HSE06 predicts that a Re substitutional on Ti (ReTi) in cubic SrTiO₃ (remark: a less sure level) has a ZPL for capture of a valence-band hole (initial charge state +2) of 2.05 eV, a Franck-Condon shift d_FC for capture of a hole by a center of charge +2 of 1.00 eV, an average phonon energy for hole capture in charge state +2 of 84 meV, a lower bound on the HR factor for hole capture at charge +2 of 11.9, a classical barrier for nonradiative hole capture in charge state +2 of 0.27 eV and a PL band maximum ħω_max for radiative capture of a VBM hole in charge state +2 of 1.05 eV.
HSE06 gives a La substitutional on Nb (LaNb) in B-Nb₂O₅ (remark: a charge may not be stable) a no-phonon line energy for electron trapping by the defect in charge state +1 of 2.63 eV, a Franck–Condon shift for electron capture at charge +1 of 1.36 eV, a ⟨ħω⟩ (e⁻ capture, initial q = +1) of 85 meV, a S (Huang–Rhys, lower bound) for e⁻ capture at q = +1 of 16.0, a classical NMP barrier (e⁻ capture, initial charge state +1) of 0.29 eV and a PL peak position for radiative electron capture by the +1 charge state of 1.27 eV.
HSE06 predicts that a Ta substitutional on Ga (TaGa) in luzonite-type Ga₀.₇₅Al₀.₂₅As (alloy with ordered site occupancies) has a no-phonon line energy for electron trapping by the defect in charge state +1 of 0.95 eV, a Franck–Condon shift for electron capture at charge +1 of 0.10 eV, a PL peak position for radiative electron capture by the +1 charge state of 0.85 eV and a PL band width W(300 K) for electron capture by the +1 state of 0.17 eV.
HSE06 predicts that a Ba substitutional on Al (BaAl) in YAl₃N₄ (Cm, No. 8) (atomically ordered alloy, substitution at the 2a Wyckoff site, 4 neighbouring N atoms, average site–N distance 1.96 Å) (remark: not checked against measurements) has a no-phonon line energy for electron trapping by the defect in charge state 0 of 3.10 eV, a Franck–Condon shift for electron capture at charge 0 of 0.79 eV, a ⟨ħω⟩ (e⁻ capture, initial q = 0) of 63 meV, a S (Huang–Rhys, lower bound) for e⁻ capture at q = 0 of 12.5, a classical NMP barrier (e⁻ capture, initial charge state 0) of 1.70 eV and a PL peak position for radiative electron capture by the 0 charge state of 2.32 eV.
r2SCAN with HSE06 band edges gives Nb on Y's site in YAG (Y3Al5O12) (Ia-3d) a no-phonon line energy for electron trapping by the defect in charge state +2 of 3.42 eV, a Franck–Condon shift for electron capture at charge +2 of 0.92 eV, a ⟨ħω⟩ (e⁻ capture, initial q = +2) of 80 meV, a S (Huang–Rhys, lower bound) for e⁻ capture at q = +2 of 11.6, a classical NMP barrier (e⁻ capture, initial charge state +2) of 1.70 eV and a PL band width W(300 K) for electron capture by the +2 state of 0.67 eV.
r2SCAN with HSE06 band edges predicts that a Fe substitutional on Zn (FeZn) in zinc-blende ZnS (remark: this method missed its lab check on levels) has a no-phonon line energy for electron trapping by the defect in charge state +1 of 2.30 eV, a Franck–Condon shift for electron capture at charge +1 of 0.27 eV, a ⟨ħω⟩ (e⁻ capture, initial q = +1) of 31 meV, a S (Huang–Rhys, lower bound) for e⁻ capture at q = +1 of 8.9, a classical NMP barrier (e⁻ capture, initial charge state +1) of 3.76 eV and a PL band width W(300 K) for electron capture by the +1 state of 0.30 eV.
HSE06 predicts that a Cr substitutional on As (CrAs) in monoclinic As₂Se₃ (4e site, 3-fold Se coordination, ⟨d⟩ = 2.42 Å) (remark: this method missed its lab check on levels) has a ZPL for capture of a valence-band hole (initial charge state -1) of 1.25 eV, a Franck-Condon shift d_FC for capture of a hole by a center of charge -1 of 0.34 eV, an average phonon energy for hole capture in charge state -1 of 20 meV, a lower bound on the HR factor for hole capture at charge -1 of 16.5, a classical barrier for nonradiative hole capture in charge state -1 of 0.63 eV and a PL band maximum ħω_max for radiative capture of a VBM hole in charge state -1 of 0.92 eV.
HSE06 gives a Se substitutional on O (SeO) in MgAl₂O₄ spinel (Fd-3m, No. 227) a no-phonon line energy for electron trapping by the defect in charge state +1 of 5.06 eV, a Franck–Condon shift for electron capture at charge +1 of 1.20 eV, a ⟨ħω⟩ (e⁻ capture, initial q = +1) of 75 meV, a S (Huang–Rhys, lower bound) for e⁻ capture at q = +1 of 16.1, a classical NMP barrier (e⁻ capture, initial charge state +1) of 3.10 eV and a PL peak position for radiative electron capture by the +1 charge state of 3.86 eV.
r2SCAN with HSE06 band edges gives a C substitutional on Se (CSe) in ordered Mg₀.₁₂₅Zn₀.₈₇₅Se (F-43m, No. 216) (ordered alloy, 16e Wyckoff site, mixed Zn3Mg1 coordination shell, average bond length 2.47 Å) a ZPL for capture of a valence-band hole (initial charge state -2) of 1.88 eV, a Franck-Condon shift d_FC for capture of a hole by a center of charge -2 of 0.44 eV, an average phonon energy for hole capture in charge state -2 of 38 meV, a lower bound on the HR factor for hole capture at charge -2 of 11.3, a classical barrier for nonradiative hole capture in charge state -2 of 1.20 eV and an emission linewidth at 300 K for hole capture by the -2 charge state of 0.38 eV.
r2SCAN with HSE06 band edges + a polaron self-interaction correction gives a Hf substitutional on In (HfIn) in ordered In₀.₂₅Al₀.₇₅P (P-43m, No. 215) (alloy with ordered site occupancies) (remark: this method missed its lab check on levels) a ZPL for capture of a valence-band hole (initial charge state 0) of 1.89 eV, a Franck-Condon shift d_FC for capture of a hole by a center of charge 0 of 0.12 eV and an emission linewidth at 300 K for hole capture by the 0 charge state of 0.19 eV.
HSE06 predicts that the Mo interstitial (Moᵢ) in ordered In₀.₂₅Al₀.₇₅As (P-43m, No. 215) (alloy with ordered site occupancies) (remark: a lower state may be missing; this method missed its lab check on levels) has a ZPL for capture of a valence-band hole (initial charge state 0) of 1.08 eV, a Franck-Condon shift d_FC for capture of a hole by a center of charge 0 of 0.17 eV, an average phonon energy for hole capture in charge state 0 of 34 meV, a lower bound on the HR factor for hole capture at charge 0 of 5.0, a classical barrier for nonradiative hole capture in charge state 0 of 1.20 eV and a PL band maximum ħω_max for radiative capture of a VBM hole in charge state 0 of 0.91 eV.
HSE06 gives W on Al's site in Ga3AlP4 (P-43m) (an ordered alloy) a ZPL for capture of a valence-band hole (initial charge state 0) of 1.18 eV, a Franck-Condon shift d_FC for capture of a hole by a center of charge 0 of 0.08 eV, a PL band maximum ħω_max for radiative capture of a VBM hole in charge state 0 of 1.09 eV and an emission linewidth at 300 K for hole capture by the 0 charge state of 0.15 eV.
DD-RSH-CAM predicts that a Be substitutional on Dy (BeDy) in bixbyite Dy₂O₃ (at the 8a Wyckoff position with 6 O nearest neighbours, average distance 2.28 Å) (remark: this method missed its lab check on levels) has a no-phonon line energy for electron trapping by the defect in charge state 0 of 4.33 eV, a Franck–Condon shift for electron capture at charge 0 of 1.31 eV, a ⟨ħω⟩ (e⁻ capture, initial q = 0) of 46 meV, a S (Huang–Rhys, lower bound) for e⁻ capture at q = 0 of 28.8, a classical NMP barrier (e⁻ capture, initial charge state 0) of 1.74 eV and a PL peak position for radiative electron capture by the 0 charge state of 3.02 eV.
HSE06 predicts that a Re substitutional on Ta (ReTa) in ferroelectric LiTaO₃ has a ZPL for capture of a valence-band hole (initial charge state +1) of 2.85 eV, a Franck-Condon shift d_FC for capture of a hole by a center of charge +1 of 1.04 eV, an average phonon energy for hole capture in charge state +1 of 88 meV, a lower bound on the HR factor for hole capture at charge +1 of 11.9, a classical barrier for nonradiative hole capture in charge state +1 of 0.79 eV and a PL band maximum ħω_max for radiative capture of a VBM hole in charge state +1 of 1.81 eV.
r2SCAN with HSE06 band edges + a polaron self-interaction correction gives a Sr substitutional on Zr (SrZr) in ordered Hf₀.₅Zr₀.₅O₂ (P2₁, No. 4) (alloy with ordered site occupancies) (remark: a charge may not be stable) a no-phonon line energy for electron trapping by the defect in charge state -1 of 4.48 eV, a Franck–Condon shift for electron capture at charge -1 of 1.37 eV, a ⟨ħω⟩ (e⁻ capture, initial q = -1) of 66 meV, a S (Huang–Rhys, lower bound) for e⁻ capture at q = -1 of 20.7, a classical NMP barrier (e⁻ capture, initial charge state -1) of 1.77 eV and a PL band width W(300 K) for electron capture by the -1 state of 0.76 eV.
r2SCAN with HSE06 band edges predicts that a Cu substitutional on Zn (CuZn) in ordered ZnSe₀.₂₅S₀.₇₅ (P-43m, No. 215) (alloy with ordered site occupancies) (remark: this method missed its lab check on levels) has a no-phonon line energy for electron trapping by the defect in charge state 0 of 2.00 eV, a Franck–Condon shift for electron capture at charge 0 of 0.20 eV, a ⟨ħω⟩ (e⁻ capture, initial q = 0) of 30 meV, a S (Huang–Rhys, lower bound) for e⁻ capture at q = 0 of 6.7, a classical NMP barrier (e⁻ capture, initial charge state 0) of 4.08 eV and a PL band width W(300 K) for electron capture by the 0 state of 0.25 eV.